At the PBEsol on HSE06 geometries level, Mg on the Zn site paired with the O self-interstitial (Mg$_{Zn}$–O$_{i}$) in InGaZnO$_4$ (IGZO) (P2/m, no. 10) (Ga and Zn ordered in rows, charge +1, spin 1/2, about Cs symmetry, nucleus: In with 5 O at 2.07 to 2.20 Å, 2.59 Å from the atom with the most spin) shows an e²Qq/h of ¹¹⁵In of 192 MHz and a Voronoi atomic spin population ρ of 0.000 electrons.

According to PBEsol, antisite mixing between the sublattices of CuAl$_2$ (copper dialuminide) (I4/mcm, no. 140) (long-range order parameter S = 0.74, with 1 fully ordered and 0 fully disordered) has a smallest nearest-neighbour separation between copper atoms of 2.36 Å, a shortest Cu–Al distance of 2.34 Å and a smallest nearest-neighbour separation between aluminum atoms of 2.48 Å.

According to r2SCAN, a V_N in a TiN(001)-electrode stack of amorphous HfO$_2$ (in the electrode, 4.2 Å from interface 1, coordinated by 6 Ti, 8.6×10¹³ cm⁻²) (remark: one site in one model) has a nearest Ti-Ti distance spanning the vacancy of 3.05 Å.

At the HSE06 level, C on the O site (C$_{O}$) in rutile tin dioxide (remark: this charge state isn't settled) shows a shortest C–Sn bond length, q = -1 of 2.06 Å and a C off-site displacement, q = -1 of 0.04 Å.